Simulation summary

Ni3Si(311) slab in Pm-3m, #221, 4.2 Å film by r2SCAN+rVV10 → work function φ 4.96 eV
YGeS(100) slab in P4/nmm, #129, 11.2 Å film by DFT (LDA) → work function φ 4.48 eV
ZnIrY(100) slab in Cmcm, #63, 4.1 Å film by HSEsol (remark: doubtful) → work function φ 3.28 eV
HfScMg, thin (100)-oriented layer, about 8 Å thick, with In for the outermost Mg by DFT-r2SCAN → work function φ 3.35 eV
LuPdAl in P-62m, (10-10) surface, 12.4 Å film by DFT-HSE06 → work function φ 3.29 eV
AuCoF6, neutral Au vacancy in a sheet, 32-atom cell by LDA+U → work function φ 7.81 eV
In2AgNi2, thin (0001)-oriented layer, about 10 Å thick (on the ordered crystal's own axes), with Al for the outermost In by DFT-HSE06 → work function φ 4.47 eV
In2AuNi, thin (11-20)-oriented layer, about 8 Å thick by DFT-HSE06 → work function φ 4.19 eV
Ni3Mn(0001) slab in P63/mmc, #194, 8.1 Å film by DFT-HSE06 → work function φ 4.05 eV
MoV(110) slab in P4/nmm, #129, 10.8 Å film by DFT-PBEsol → work function φ 4.71 eV
TaHf2Si2(100) slab in P4/mbm, #127, 10.2 Å film by r2SCAN+rVV10 → work function φ 4.07 eV
PtAuAg2 in P-6m2, (11-20) surface, 7.0 Å film by DFT-PBEsol → work function φ 4.67 eV
InAuY(10-10) slab in P-62m, #189, 13.2 Å film by DFT-HSE06 → work function φ 3.51 eV
CaPtAl in P4/nmm, (100) surface, 4.2 Å film by DFT-HSE06 (remark: doubtful) → work function φ 2.64 eV
SnRh3(10-10) slab in P63/mmc, #194, 9.6 Å film by OFR2 → work function φ 4.60 eV
C54 TiSi2 in Fddd, (110) surface, 8.2 Å film by DFT-HSE06 → work function φ 3.93 eV [experimental value: TiSi2 (Fddd): work function 4 eV (approximate mid-value of reported values)]